According to r²SCAN+rVV10, AgVP2S6 in P1 has a formation energy of -0.53 eV/atom.
According to r²SCAN+rVV10, the (11-20) facet of ZnInAsTe in R3m has a surface energy of 0.58 J/m2.
At the DFT-r2SCAN level, Ba3(PO4)2 in R-3m shows a bulk modulus of 80 GPa.
According to DFT-r2SCAN, V3P in P4_2/n has a shear modulus of 99 GPa and a Young's modulus of 257 GPa.
At the DFT-r2SCAN level, perovskite LaLuO3 shows a volume of 14.6 Å³/atom.
At the r²SCAN+rVV10 level, Ge3Se4 in I222 shows a density of 4.75 g/cm³ and a cohesive energy of 3.43 eV/atom.
According to DFT-r2SCAN, Na2NbH6 in I4/mmm has a mass that the first step gives off as H2 of 0.70 %.
At the DFT-HSE06 level, Rb2TeS4 in C2/m shows a calculated band gap of 2.36 eV.
According to r²SCAN+DMFT at 600 K with a fixed double counting, paramagnetic, W3Mn20C6 in R-3m has a paramagnet's gap by DMFT of 0.0 eV, a largest instantaneous local moment along one axis by DMFT of 2.32 μB and a paramagnet's largest lasting local moment along one axis by DMFT of 1.20 μB.
According to DFT-HSE06, CuV5O12 in C2 (remark: the magnetic order is undecided) has a largest atomic moment of 1.50 μB, a magnetisation of 0.10 T and a lead of parallel spins over the best other order of 0.0 meV per magnetic atom.
At the DFT-r2SCAN level, the (0001) facet of InSiSe3 in P-31m shows an ionization potential of 6.19 eV.
According to a photovoltaic cell's simulation (drift-diffusion, with HSE06's gap and AMSET on r²SCAN's bands), Sr3Si2As4 in C2/c has a cell efficiency under the lamp of 13.7 %, a fill factor under the lamp of 71 %, a short-circuit current per watt under the lamp of 350 mA/W and an open-circuit voltage under the lamp of 0.55 V.